Relaxed structures from a DFT study of interstitial Ag at the Lomer edge dislocation in Ge (Fd-3m)

They can include metastable forms and reference structures, such as a clean host or a free molecule. Learned potentials proposed many of the starting structures, and made any amorphous part.

The defect in the dipole's cell (AgGe560, charge +1), relaxed in r2SCAN:
561
Lattice="19.962 -20.1924 -2.0262 19.9653 20.1924 1.9898 0 0 16.0607" pbc="T T T"
Ge 20.06 -18.033 -0.015
Ge 22.162 -16.588 -0.02
Ge 18.191 -16.537 -0.012
Ge 20.49 -12.27 -0.018
Ge 24.5 -12.27 -0.023
Ge 16.585 -12.213 -0.014
Ge 12.657 -12.089 -0.012
Ge 10.644 -10.766 -0.011
Ge 14.66 -10.767 -0.014
Ge 18.558 -10.795 -0.015
Ge 22.498 -10.82 -0.021
Ge 26.569 -10.847 -0.024
Ge 8.648 -6.776 -0.008
Ge 12.64 -6.775 -0.012
Ge 16.513 -6.612 -0.014
Ge 20.385 -6.495 -0.019
Ge 24.413 -6.459 -0.02
Ge 28.546 -6.32 -0.02
Ge 32.672 -6.32 -0.023
Ge 10.643 -5.476 -0.01
Ge 6.785 -5.267 -0.008
Ge 14.503 -5.267 -0.012
Ge 18.347 -5.059 -0.017
Ge 22.323 -5.036 -0.019
Ge 26.386 -4.967 -0.011
Ge 34.83 -4.967 -0.018
Ge 30.608 -4.805 0.007
Ge 9.4 -1.313 -0.01
Ge 11.889 -1.314 -0.01
Ge 5.647 -0.823 -0.004
Ge 15.641 -0.822 -0.015
Ge 1.627 -0.746 -0.001
Ge 19.663 -0.746 -0.016
Ge 23.683 -0.696 -0.016
Ge 37.535 -0.695 -0.031
Ge 27.718 -0.528 -0.007
Ge 33.5 -0.527 -0.014
Ge 19.695 -19.442 1.991
Ge 22.338 -15.155 1.988
Ge 18.364 -15.125 1.996
Ge 20.4 -13.694 1.991
Ge 24.428 -13.736 1.985
Ge 16.517 -13.587 1.991
Ge 10.644 -9.43 1.997
Ge 14.659 -9.428 1.994
Ge 18.555 -9.401 1.992
Ge 22.494 -9.37 1.988
Ge 26.565 -9.346 1.986
Ge 30.608 -9.335 1.982
Ge 8.632 -8.106 1.999
Ge 12.655 -8.105 1.996
Ge 16.583 -7.982 1.994
Ge 20.482 -7.921 1.99
Ge 24.494 -7.923 1.988
Ge 28.578 -7.832 1.989
Ge 10.644 -4.176 1.997
Ge 6.874 -3.907 2
Ge 14.416 -3.907 1.996
Ge 18.162 -3.642 1.99
Ge 22.138 -3.602 1.988
Ge 26.248 -3.493 1.986
Ge 34.971 -3.493 1.98
Ge 30.61 -3.215 1.97
Ge 8.873 -2.6 1.998
Ge 12.415 -2.602 1.997
Ge 5.199 -2.219 2.003
Ge 16.09 -2.218 1.992
Ge 20.035 -2.153 1.99
Ge 24.049 -2.109 1.99
Ge 37.167 -2.109 1.975
Ge 28.21 -1.961 1.98
Ge 33.007 -1.96 1.974
Ge 8.279 1.971 2.002
Ge 13.011 1.971 1.995
Ge 4.114 2.114 2.006
Ge 17.176 2.114 1.992
Ge 21.193 2.159 1.99
Ge 25.127 2.234 2
Ge 36.091 2.235 1.989
Ge 28.846 2.597 2.011
Ge 32.373 2.596 2.01
Ge 10.644 3.242 1.999
Ge 6.309 3.498 2.002
Ge 14.979 3.498 1.995
Ge 19.09 3.605 1.992
Ge 23.061 3.655 1.993
Ge 26.829 3.894 1.973
Ge 34.388 3.895 1.97
Ge 30.61 4.175 1.973
Ge 8.62 7.829 2
Ge 12.671 7.829 1.998
Ge 16.753 7.922 1.994
Ge 20.765 7.923 1.989
Ge 24.668 7.98 1.984
Ge 28.598 8.102 1.981
Ge 10.645 9.336 2
Ge 14.684 9.346 1.997
Ge 18.754 9.371 1.993
Ge 22.695 9.399 1.985
Ge 26.593 9.424 1.982
Ge 24.741 13.58 1.983
Ge 16.842 13.733 1.997
Ge 20.869 13.697 1.99
Ge 22.906 15.133 1.987
Ge 18.93 15.157 1.992
Ge 20.055 -18.034 3.999
Ge 22.159 -16.589 3.995
Ge 18.179 -16.547 3.998
Ge 20.49 -12.269 3.999
Ge 24.5 -12.27 3.993
Ge 16.582 -12.216 4
Ge 12.656 -12.093 4.002
Ge 10.644 -10.768 4.003
Ge 14.659 -10.769 4.001
Ge 18.556 -10.797 3.999
Ge 22.498 -10.82 3.995
Ge 26.568 -10.848 3.993
Ge 8.648 -6.776 4.006
Ge 12.64 -6.774 4.003
Ge 16.514 -6.611 4.001
Ge 20.386 -6.494 3.996
Ge 24.419 -6.452 3.992
Ge 28.555 -6.3 3.987
Ge 32.663 -6.3 3.984
Ge 10.643 -5.476 4.005
Ge 6.785 -5.267 4.007
Ge 14.504 -5.267 4.003
Ge 18.348 -5.058 3.998
Ge 22.326 -5.035 3.996
Ge 26.392 -4.956 3.993
Ge 34.825 -4.957 3.986
Ge 30.608 -4.764 3.984
Ge 9.399 -1.313 4.006
Ge 11.89 -1.313 4.005
Ge 5.642 -0.823 4.011
Ge 15.646 -0.822 4
Ge 1.615 -0.746 4.014
Ge 19.675 -0.746 3.999
Ge 23.711 -0.693 3.998
Ge 37.508 -0.692 3.983
Ge 27.81 -0.555 3.995
Ge 33.409 -0.554 3.988
Ge 7.869 0.555 4.009
Ge 13.419 0.556 4.002
Ge 3.768 0.695 4.013
Ge 17.52 0.697 3.999
Ge 21.556 0.75 3.996
Ge 25.584 0.825 3.996
Ge 35.635 0.826 3.985
Ge 29.364 1.294 4.007
Ge 31.855 1.294 4.006
Ge 10.645 4.778 4.007
Ge 6.438 4.96 4.01
Ge 14.852 4.96 4.003
Ge 18.915 5.038 3.999
Ge 22.89 5.066 3.999
Ge 26.75 5.259 3.985
Ge 34.469 5.259 3.981
Ge 30.61 5.472 3.99
Ge 8.594 6.311 4.008
Ge 12.695 6.31 4.006
Ge 16.824 6.456 4.002
Ge 20.853 6.499 3.999
Ge 24.736 6.605 3.988
Ge 28.61 6.768 3.986
Ge 32.608 6.77 3.982
Ge 14.69 10.847 4.006
Ge 18.76 10.821 4.001
Ge 22.699 10.792 3.993
Ge 26.595 10.763 3.99
Ge 24.671 12.21 3.991
Ge 16.759 12.269 4.005
Ge 20.77 12.271 3.997
Ge 12.675 12.361 4.012
Ge 23.093 16.55 3.996
Ge 19.116 16.591 4
Ge 21.218 18.039 3.996
Ge 19.693 -19.443 6.005
Ge 22.337 -15.156 6.003
Ge 18.36 -15.129 6.005
Ge 20.397 -13.697 6.003
Ge 24.427 -13.737 6
Ge 16.518 -13.585 6.009
Ge 10.644 -9.431 6.011
Ge 14.659 -9.427 6.008
Ge 18.555 -9.401 6.006
Ge 22.497 -9.367 6.001
Ge 26.569 -9.339 5.997
Ge 30.608 -9.33 5.995
Ge 8.632 -8.106 6.013
Ge 12.655 -8.105 6.01
Ge 16.583 -7.982 6.008
Ge 20.483 -7.921 6.004
Ge 24.497 -7.918 6
Ge 28.582 -7.821 5.996
Ge 10.644 -4.176 6.013
Ge 6.873 -3.907 6.014
Ge 14.417 -3.906 6.011
Ge 18.164 -3.642 6.005
Ge 22.144 -3.601 6.002
Ge 26.258 -3.494 5.999
Ge 34.96 -3.494 5.993
Ge 30.61 -3.229 5.992
Ge 8.873 -2.6 6.013
Ge 12.416 -2.602 6.012
Ge 5.197 -2.22 6.018
Ge 16.092 -2.219 6.008
Ge 20.039 -2.154 6.006
Ge 24.059 -2.112 6.003
Ge 37.157 -2.111 5.989
Ge 28.229 -1.972 5.999
Ge 32.988 -1.972 5.993
Ge 8.277 1.971 6.017
Ge 13.012 1.971 6.01
Ge 4.111 2.113 6.021
Ge 17.179 2.114 6.006
Ge 21.198 2.158 6.004
Ge 25.147 2.223 6.002
Ge 36.072 2.224 5.991
Ge 28.834 2.601 6.002
Ge 32.385 2.599 6
Ge 10.644 3.241 6.014
Ge 6.307 3.497 6.017
Ge 14.981 3.497 6.01
Ge 19.093 3.603 6.007
Ge 23.073 3.644 6.003
Ge 26.829 3.902 5.996
Ge 34.387 3.902 5.992
Ge 30.609 4.169 5.995
Ge 8.62 7.829 6.016
Ge 12.671 7.829 6.014
Ge 16.754 7.922 6.01
Ge 20.765 7.924 6.005
Ge 24.671 7.976 5.997
Ge 28.598 8.098 5.995
Ge 10.645 9.337 6.016
Ge 14.684 9.344 6.014
Ge 18.754 9.372 6.009
Ge 22.698 9.397 5.999
Ge 26.594 9.422 5.997
Ge 24.74 13.581 5.998
Ge 16.836 13.74 6.009
Ge 20.867 13.699 6.005
Ge 22.905 15.133 6.002
Ge 18.927 15.158 6.007
Ge 20.056 -18.034 8.011
Ge 22.159 -16.589 8.01
Ge 18.182 -16.544 8.011
Ge 20.49 -12.269 8.01
Ge 24.501 -12.269 8.007
Ge 16.586 -12.212 8.014
Ge 12.658 -12.088 8.016
Ge 10.644 -10.766 8.019
Ge 14.661 -10.766 8.015
Ge 18.558 -10.794 8.014
Ge 22.499 -10.819 8.007
Ge 26.57 -10.844 8.004
Ge 8.648 -6.776 8.021
Ge 12.64 -6.775 8.018
Ge 16.514 -6.612 8.016
Ge 20.387 -6.494 8.011
Ge 24.42 -6.452 8.007
Ge 28.554 -6.301 8.004
Ge 32.663 -6.302 8.001
Ge 10.643 -5.477 8.02
Ge 6.785 -5.268 8.022
Ge 14.504 -5.268 8.018
Ge 18.348 -5.059 8.013
Ge 22.326 -5.035 8.01
Ge 26.392 -4.957 8.006
Ge 34.824 -4.957 7.999
Ge 30.608 -4.771 7.998
Ge 9.399 -1.313 8.021
Ge 11.89 -1.313 8.02
Ge 5.641 -0.823 8.026
Ge 15.647 -0.822 8.015
Ge 1.613 -0.746 8.028
Ge 19.676 -0.747 8.013
Ge 23.715 -0.693 8.009
Ge 37.504 -0.691 7.994
Ge 27.817 -0.55 8.002
Ge 33.402 -0.549 7.995
Ge 7.868 0.555 8.024
Ge 13.42 0.556 8.017
Ge 3.767 0.695 8.028
Ge 17.521 0.696 8.013
Ge 21.559 0.749 8.01
Ge 25.589 0.825 8.007
Ge 35.63 0.826 7.996
Ge 29.363 1.305 8.003
Ge 31.855 1.305 8.002
Ge 10.645 4.777 8.022
Ge 6.438 4.96 8.025
Ge 14.852 4.959 8.018
Ge 18.916 5.037 8.014
Ge 22.894 5.062 8.008
Ge 26.747 5.264 8.004
Ge 34.472 5.264 8
Ge 30.61 5.472 8.002
Ge 8.594 6.31 8.023
Ge 12.695 6.31 8.02
Ge 16.824 6.455 8.017
Ge 20.856 6.495 8.012
Ge 24.734 6.608 8.006
Ge 28.611 6.769 8.004
Ge 32.607 6.77 8
Ge 18.758 10.825 8.015
Ge 22.699 10.792 8.007
Ge 26.595 10.763 8.004
Ge 14.686 10.853 8.018
Ge 24.67 12.21 8.005
Ge 16.756 12.274 8.017
Ge 20.77 12.271 8.01
Ge 12.671 12.371 8.02
Ge 19.111 16.592 8.014
Ge 23.09 16.55 8.01
Ge 21.214 18.038 8.011
Ge 19.699 -19.441 10.02
Ge 22.339 -15.155 10.017
Ge 18.364 -15.125 10.017
Ge 20.4 -13.694 10.017
Ge 24.428 -13.736 10.014
Ge 16.521 -13.581 10.022
Ge 10.644 -9.43 10.027
Ge 14.659 -9.427 10.024
Ge 18.555 -9.401 10.022
Ge 22.495 -9.37 10.015
Ge 26.567 -9.341 10.013
Ge 30.608 -9.332 10.01
Ge 8.632 -8.106 10.029
Ge 12.655 -8.105 10.025
Ge 16.583 -7.982 10.023
Ge 20.483 -7.921 10.019
Ge 24.495 -7.921 10.012
Ge 28.581 -7.824 10.009
Ge 10.644 -4.176 10.027
Ge 6.873 -3.907 10.029
Ge 14.417 -3.907 10.025
Ge 18.164 -3.642 10.02
Ge 22.142 -3.602 10.016
Ge 26.254 -3.493 10.011
Ge 34.964 -3.493 10.005
Ge 30.61 -3.208 9.99
Ge 8.873 -2.6 10.028
Ge 12.416 -2.602 10.027
Ge 5.197 -2.22 10.033
Ge 16.091 -2.219 10.022
Ge 20.038 -2.154 10.02
Ge 24.056 -2.111 10.016
Ge 37.161 -2.11 10.001
Ge 28.221 -1.965 10.009
Ge 32.996 -1.965 10.002
Ge 8.278 1.971 10.032
Ge 13.012 1.971 10.025
Ge 4.112 2.113 10.036
Ge 17.178 2.114 10.021
Ge 21.197 2.158 10.017
Ge 25.142 2.227 10.009
Ge 36.076 2.229 9.999
Ge 28.836 2.597 10.007
Ge 32.382 2.596 10.006
Ge 10.644 3.241 10.029
Ge 6.308 3.497 10.032
Ge 14.981 3.497 10.025
Ge 19.093 3.603 10.021
Ge 23.07 3.648 10.016
Ge 26.831 3.9 10.011
Ge 34.387 3.901 10.008
Ge 30.61 4.169 10.011
Ge 8.621 7.831 10.03
Ge 12.671 7.83 10.027
Ge 16.752 7.923 10.024
Ge 20.764 7.923 10.017
Ge 24.667 7.981 10.012
Ge 28.597 8.103 10.009
Ge 10.645 9.339 10.028
Ge 14.683 9.348 10.025
Ge 18.754 9.372 10.021
Ge 22.695 9.399 10.014
Ge 26.592 9.425 10.012
Ge 24.74 13.581 10.013
Ge 16.836 13.74 10.025
Ge 20.867 13.698 10.019
Ge 22.904 15.133 10.017
Ge 18.927 15.157 10.02
Ge 20.061 -18.032 12.027
Ge 22.163 -16.588 12.024
Ge 18.19 -16.538 12.025
Ge 20.49 -12.269 12.027
Ge 24.5 -12.27 12.022
Ge 16.585 -12.213 12.031
Ge 12.657 -12.089 12.032
Ge 10.644 -10.766 12.034
Ge 14.661 -10.766 12.032
Ge 18.558 -10.795 12.03
Ge 22.498 -10.82 12.023
Ge 26.568 -10.847 12.02
Ge 8.648 -6.776 12.037
Ge 12.64 -6.775 12.033
Ge 16.514 -6.612 12.031
Ge 20.385 -6.495 12.026
Ge 24.414 -6.457 12.02
Ge 28.547 -6.308 12.021
Ge 32.67 -6.308 12.019
Ge 10.643 -5.477 12.035
Ge 6.785 -5.268 12.037
Ge 14.503 -5.268 12.033
Ge 18.347 -5.059 12.028
Ge 22.323 -5.036 12.024
Ge 26.386 -4.961 12.014
Ge 34.831 -4.962 12.007
Ge 30.608 -4.778 11.963
Ge 9.399 -1.313 12.035
Ge 11.89 -1.313 12.035
Ge 5.643 -0.823 12.041
Ge 15.645 -0.822 12.03
Ge 1.618 -0.747 12.043
Ge 19.672 -0.747 12.027
Ge 23.706 -0.693 12.022
Ge 37.513 -0.692 12.007
Ge 27.79 -0.539 12.006
Ge 33.428 -0.538 12
Ge 7.869 0.555 12.039
Ge 13.419 0.556 12.032
Ge 3.77 0.696 12.043
Ge 17.518 0.697 12.028
Ge 21.553 0.751 12.025
Ge 25.57 0.835 12.018
Ge 35.649 0.836 12.006
Ge 29.359 1.301 12.017
Ge 31.859 1.3 12.016
Ge 10.645 4.778 12.036
Ge 6.439 4.96 12.039
Ge 14.852 4.96 12.032
Ge 18.914 5.038 12.028
Ge 22.89 5.066 12.021
Ge 26.744 5.268 12.014
Ge 34.475 5.269 12.01
Ge 30.61 5.481 12.01
Ge 8.595 6.311 12.037
Ge 12.694 6.311 12.034
Ge 16.823 6.456 12.031
Ge 20.853 6.498 12.026
Ge 24.731 6.611 12.019
Ge 28.609 6.773 12.017
Ge 32.61 6.775 12.013
Ge 18.76 10.821 12.029
Ge 22.699 10.792 12.023
Ge 26.595 10.763 12.02
Ge 14.688 10.851 12.034
Ge 24.67 12.21 12.021
Ge 16.759 12.271 12.03
Ge 20.77 12.271 12.026
Ge 12.672 12.368 12.032
Ge 23.091 16.55 12.025
Ge 19.113 16.591 12.028
Ge 21.215 18.038 12.025
Ge 19.712 -19.439 14.036
Ge 22.339 -15.155 14.033
Ge 18.363 -15.127 14.037
Ge 20.4 -13.695 14.034
Ge 24.428 -13.736 14.03
Ge 16.52 -13.583 14.04
Ge 10.644 -9.43 14.042
Ge 14.659 -9.427 14.039
Ge 18.555 -9.401 14.037
Ge 22.495 -9.369 14.032
Ge 26.566 -9.343 14.028
Ge 30.608 -9.336 14.026
Ge 8.632 -8.106 14.044
Ge 12.655 -8.105 14.041
Ge 16.584 -7.982 14.039
Ge 20.483 -7.921 14.035
Ge 24.495 -7.92 14.03
Ge 28.581 -7.829 14.028
Ge 10.644 -4.176 14.043
Ge 6.875 -3.908 14.045
Ge 14.416 -3.908 14.041
Ge 18.159 -3.643 14.035
Ge 22.13 -3.605 14.032
Ge 26.205 -3.526 14.035
Ge 35.013 -3.526 14.029
Ge 30.609 -3.328 14.034
Ge 8.874 -2.6 14.043
Ge 12.415 -2.602 14.043
Ge 5.201 -2.219 14.049
Ge 16.088 -2.218 14.038
Ge 20.03 -2.153 14.036
Ge 24.034 -2.107 14.033
Ge 37.182 -2.106 14.019
Ge 28.117 -1.943 14.029
Ge 33.098 -1.943 14.022
Ge 8.279 1.971 14.047
Ge 13.011 1.971 14.04
Ge 17.176 2.114 14.036
Ge 21.193 2.16 14.032
Ge 25.131 2.236 14.023
Ge 36.087 2.237 14.012
Ge 28.83 2.618 13.999
Ge 32.389 2.616 13.998
Ge 10.644 3.242 14.043
Ge 6.309 3.498 14.047
Ge 14.979 3.498 14.04
Ge 19.089 3.605 14.036
Ge 23.063 3.654 14.03
Ge 26.819 3.911 14.024
Ge 34.398 3.911 14.02
Ge 30.61 4.181 14.019
Ge 8.62 7.829 14.045
Ge 12.671 7.829 14.043
Ge 16.753 7.922 14.039
Ge 20.765 7.923 14.034
Ge 24.668 7.979 14.029
Ge 28.597 8.102 14.025
Ge 10.645 9.337 14.043
Ge 14.684 9.345 14.041
Ge 18.754 9.372 14.037
Ge 22.696 9.398 14.031
Ge 26.592 9.424 14.028
Ge 24.741 13.58 14.028
Ge 16.841 13.735 14.037
Ge 20.869 13.697 14.034
Ge 22.906 15.133 14.032
Ge 18.93 15.157 14.034
Ge 4.114 2.114 14.051
Ag 30.609 -0.871 14.937
Ge 13.417 0.557 16.047
Ge 17.513 0.698 16.044
Ge 21.54 0.753 16.041
Ge 25.52 0.857 16.045
Ge 35.699 0.858 16.033
Ge 29.312 1.332 16.014
Ge 31.908 1.333 16.014
Ge 14.852 4.959 16.048
Ge 18.915 5.038 16.044
Ge 22.891 5.065 16.04
Ge 26.747 5.266 16.034
Ge 34.472 5.267 16.03
Ge 30.61 5.478 16.028
Ge 16.824 6.456 16.047
Ge 20.854 6.498 16.042
Ge 24.732 6.609 16.037
Ge 28.611 6.772 16.033
Ge 32.608 6.774 16.03
Ge 14.689 10.849 16.049
Ge 18.759 10.822 16.045
Ge 22.699 10.792 16.038
Ge 26.594 10.764 16.036
Ge 24.67 12.211 16.036
Ge 16.758 12.272 16.047
Ge 20.77 12.271 16.041
Ge 23.096 16.549 16.04
Ge 19.125 16.587 16.044
Ge 21.223 18.039 16.041
Ge 7.871 0.556 16.055
Ge 3.775 0.696 16.059
Ge 10.645 4.777 16.052
Ge 6.439 4.96 16.055
Ge 8.595 6.31 16.053
Ge 12.694 6.31 16.05
Ge 12.672 12.363 16.052
